Simulation summary

With HISS, we obtain for Hf2NbSb in P4/mmm (remark: without LO-TO splitting) a highest zone-center phonon of 213 cm⁻¹.

Calculations on Zr$_{3}$Al$_{3}$Si$_{2}$C$_{4}$ in P$\bar{3}$m1 (on the lattice of Ti3Al3Si2C4) with HSE06 yield a density of states within about 0.4 eV of the Fermi level of 0.180 states/eV per atom.

Calculations on CsPbTlCl6 in P312 (+2% biaxial strain in the (11-20) plane, other dimensions held) with PBEsol yield a calculated band gap of 2.07 eV.

Calculations on Ba$_{2}$CaRuO$_{6}$ in I4/m with LDA (remark: not the ground state) yield a density of states within about 0.2 eV of the Fermi level of 0.632 states/eV per atom, a spin polarisation near the Fermi level of 50.66 % and a largest spin moment on one atom of 0.898 μB.

With r2SCAN, we obtain for W2AlC in P63/mmc (on the lattice of Ti2AlC) a calculated band gap of 0.00 eV.

With HSE06, we obtain for Co$_{3}$NiAl$_{8}$ in Pm$\bar{3}$m a bulk modulus of 125 GPa.

With HSE06, we obtain for Zn$_{3}$MoN$_{4}$ in Pmn2$_{1}$ (-3% biaxial strain in the (001) plane) a calculated smallest direct gap of 3.545 eV.

With HISS, we obtain for Li2CdSnTe2Se2 in Fmm2 (remark: doubtful) a hole mass (harmonic mean over directions) of 0.439 m_e.

Calculations on Cd$_{2}$PbS$_{2}$Te in P3m1 (on the lattice of Cd2HgS2Te) with r2SCAN (remark: without LO-TO splitting) yield a highest zone-center phonon of 316 cm⁻¹.

Calculations on Ba$_{2}$Cu$_{2}$SSe$_{2}$ in C2/m with PET-OMAD-S (machine-learned potential) yield a formation energy of -1.21 eV per atom.

Calculations on MoFe$_{8}$ in I4/mmm with PET-OMat-S (machine-learned potential) yield a bulk modulus of 172 GPa.

With r2SCAN, we obtain for SrCuGe in I4$_{1}$md a lowest optical phonon at the zone centre (negative if imaginary) of 89.88 cm⁻¹.